Computed values

Formula  Space group  Case  Theory  Remark  Result
bare Ru(0001)  -  F atom (bonded to 3 Ru of the surface) of the adsorbed product of the step MoF6 → MoF5* + F*, coverage 0.99 per nm²  RPBE ΔSCF on r2SCAN+rVV10 geometries  its lab check passed, but had no case like this; the product may have lower forms  core-level F 1s binding energy (from the Fermi level, calibrated to one measured line) 683.21 eV
aqueous Si-Ge scission with F⁻ as the etching species (SiH<sub>2</sub>(GeH<sub>3</sub>)-GeH<sub>3</sub> cluster for SiGe)  -  3 extra explicit H2O, [etchant] = 1 M, associative pathway  ωB97M-V/SMD//B3LYP-D4  this method missed its lab check  electronic energy of the reactant complex relative to the separated reactants -21.8 kJ/mol; electronic energy of the first transition state relative to the separated reactants (Si-F forms) -10.1 kJ/mol; electronic energy of the first intermediate relative to the separated reactants (adduct) -14.6 kJ/mol; electronic energy of the second intermediate relative to the separated reactants (with the bond broken and a new group on the center) 9.4 kJ/mol; electronic energy of the third intermediate relative to the separated reactants (with the bond broken and a new group on the center) 2.4 kJ/mol; electronic energy of the fourth transition state relative to the separated reactants (H transfer) 25.7 kJ/mol
cubic boron arsenide  F-43m, #216  Mo at the B position, net charge: +1, unpaired electrons: 2, free-carrier scattering omitted  HSE06 (partly with r2SCAN force constants) + T-matrix and Boltzmann transport  the same calculation in r2SCAN missed its lab check on dopants that give free carriers; leaves out scattering by the defect's spin or reorientation; from a small supercell, whose images affect the defect strongly  lattice thermal conductivity at 300 K (1e17 defects/cm³) 1570 W/(m K); lattice thermal conductivity at 300 K (1e18 defects/cm³) 1250 W/(m K); lattice thermal conductivity at 300 K (1e19 defects/cm³) 487 W/(m K); lattice thermal conductivity at 300 K (1e20 defects/cm³) 119 W/(m K)
amorphous InGaZnO<sub>4</sub> with a low mass density of 5.53 g cm⁻³  -  O atom (bonded to 2 Ga and 1 Zn at 1.89 to 1.97 Å), defect-free, melt-quenched sample 7  LAK on r2SCAN geometries  such values missed their lab check; a learned potential made the glass  quadrupole coupling C_Q of ¹⁷O 4.76 MHz
gaseous GaMe2(OCH2CF3)  -  name: dimethyl(2,2,2-trifluoroethoxo)gallium  PBE0-D3(BJ)//ωB97X-D3(BJ)  not checked against measurements  vertical ionization energy 9.77 eV; adiabatic ionization energy 8.95 eV; adiabatic electron affinity 0.36 eV; anion vertical detachment energy 1.42 eV
Mg substituting for one Cu atom at a depth of 3.5 Å in Al-terminated θ-CuAl<sub>2</sub>(001)  -  -  rev-vdW-DF2  this method missed its lab check on pure metals  substitution energy (Mg taken from solid Mg, Cu returned to solid Cu) 1.63 eV
Ge-centred dangling bond with Si₂Ge back-bonds near the SiO<sub>2</sub>/Si<sub>0.5</sub>Ge<sub>0.5</sub>(001) interface with Si<sub>0.5</sub>Ge<sub>0.5</sub> at its own relaxed lattice constant  -  distance from interface 1 into the Si<sub>0.5</sub>Ge<sub>0.5</sub>: 0.9 Å  DFT-HSE06  one site in one model; one charge is only metastable; this method failed its lab check on Si and SiC  transition level above valence band of Si0.5Ge0.5 (+1/0) -0.40 eV
N-doped amorphous In-Ga-O (one N_O, In:Ga = 1:1)  -  3-fold O site, pre-defect bonds to In of 2.05/2.06/2.09 Å  HSE06 (relaxed in HSE06)  a learned potential made the glass; not checked against measurements, and a related check on crystals missed; one site in one model  transition level below conduction band (+1/0) 0.33 eV; transition level below conduction band (0/-1) 0.46 eV; transition level above valence band (+1/-1) 2.15 eV; transition level above valence band (+1/0) 2.21 eV; transition level above valence band (0/-1) 2.08 eV